| Formula | Method | Remark | Result |
|---|---|---|---|
| interface between CrNb and a-HfSiO₄ | r2SCAN with HSE06 band edges | a learned potential made the glass; doubtful | hole barrier height 4.784 eV |
| C222₁ BaNb₂O₆(010)/Fd3̄m La₂Zr₂O₇(110) | r2SCAN+rVV10 | - | W_sep 1.42 J/m2; closest atomic contact across the interface 2.01 Å; interface dipole Δ 1.09 eV |
| P6/mmm LaZn₅(0001)/P4₂/mnm MoO₂(100) | r2SCAN+rVV10 | - | W_sep 1.89 J/m2; closest atomic contact across the interface 1.95 Å; contact potential difference Φ(LaZn₅) − Φ(MoO₂) -2.51 eV |
| interface between a-B₂O₃ and MoS₂ monolayer | r²SCAN | a learned potential made the glass; this method failed its lab check | density of the dielectric 1.553 g/cm^3; high-frequency dielectric constant of the insulator 1.930 |
| Re₃B/O-terminated diamond(001) Schottky junction | r2SCAN with HSE06 band edges | this method failed its lab check | electron barrier height 3.31 eV; hole barrier height 1.99 eV |
| CdS/In0.4375Al0.375Ga0.1875As on MgS0.5Se0.5(110) | HSE06+SOC | this method failed a lab check: barrier for electrons | electron barrier from CdS into In₀.₄₃₇₅Al₀.₃₇₅Ga₀.₁₈₇₅As 0.484 eV |
| Pt3Mn on amorphous ZrO2 | r²SCAN | a learned potential made the glass; this method failed a lab check: effective work function on HfO₂ | metal gate effective work function 4.952 eV |
| F-43m YNiSb(110) on P-3m1 TiS2(0001) | r2SCAN+rVV10 with HSE06 band edges | - | hole barrier from YNiSb into TiS₂ 0.18 eV; electron barrier from TiS₂ into YNiSb -0.04 eV |
| TaGe2 on BAs(110) | r2SCAN with HSE06 band edges | this method failed a lab check: a barrier's change between two contacts on one III–V crystal; this method failed a lab check: a barrier's change between two nitrides or other such compounds on Si or Ge | electron barrier height 1.59 eV; hole barrier height 0.17 eV |
| Hf₅Si₃/Si(110) Schottky junction, with S segregated at the interface | r²SCAN | - | energy per unit interface area 0.51 J/m2 |
| interface between crystalline Ru₃Pt and a-ZrO₂, interfacial oxygen 2 nm⁻² | r²SCAN | a learned potential made the glass; this method failed its lab check | metal gate effective work function 5.224 eV |
| R3̄m AgScO₂(0001) on a Pna2₁ BeSiN₂(100) substrate | r2SCAN+rVV10 with HSE06 band edges | - | hole barrier from AgScO₂ into BeSiN₂ 2.28 eV; electron barrier from BeSiN₂ into AgScO₂ -0.70 eV |